Computed values

r2SCAN+rVV10 gives tantalum tetrachloride (TaCl4) (C2/m) a stiffness matrix element C44 of 8.0 GPa, a stiffness matrix element C55 of 5.2 GPa, a stiffness matrix element C66 of 8.1 GPa, a stiffness matrix element C15 of -2.7 GPa, a stiffness matrix element C25 of 1.2 GPa and a stiffness matrix element C35 of 0.5 GPa. r²SCAN gives WTbO4Br (P-1) a stiffness matrix element C45 of 2.3 GPa, a stiffness matrix element C46 of 3.7 GPa and a stiffness matrix element C56 of 2.2 GPa. r²SCAN gives La8Sn5As (I-4) a stiffness matrix element C11 of 98.5 GPa, a stiffness matrix element C12 of 30.1 GPa, a stiffness matrix element C13 of 26.2 GPa, a stiffness matrix element C33 of 86.3 GPa, a stiffness matrix element C44 of 21.8 GPa and a stiffness matrix element C66 of 25.2 GPa. r2SCAN+U gives MnMgB2O5 (P-1) a stiffness matrix element C45 of -14.1 GPa, a stiffness matrix element C46 of 8.8 GPa and a stiffness matrix element C56 of -8.4 GPa. r²SCAN gives La2ScIr4Ge3 (P-4m2) a stiffness matrix element C11 of 214 GPa, a stiffness matrix element C12 of 120 GPa, a stiffness matrix element C13 of 115 GPa, a stiffness matrix element C33 of 214 GPa, a stiffness matrix element C44 of 49.9 GPa and a stiffness matrix element C66 of 67.7 GPa. r²SCAN predicts that SnPd6Mg5 (Cmmm) has a stiffness matrix element C11 of 184 GPa, a stiffness matrix element C12 of 44.4 GPa, a stiffness matrix element C13 of 102 GPa, a stiffness matrix element C22 of 183 GPa, a stiffness matrix element C23 of 104 GPa and a stiffness matrix element C33 of 126 GPa. r²SCAN gives Au6PdCa (P4/mmm) a stiffness matrix element C11 of 147 GPa, a stiffness matrix element C12 of 94.2 GPa, a stiffness matrix element C13 of 115 GPa, a stiffness matrix element C33 of 139 GPa, a stiffness matrix element C44 of 19.2 GPa and a stiffness matrix element C66 of 5.2 GPa. r²SCAN predicts that hollandite-type Ir4KO8 (C2/m) has a stiffness matrix element C11 of 213 GPa, a stiffness matrix element C12 of 105 GPa, a stiffness matrix element C13 of 143 GPa, a stiffness matrix element C22 of 411 GPa, a stiffness matrix element C23 of 113 GPa and a stiffness matrix element C33 of 238 GPa.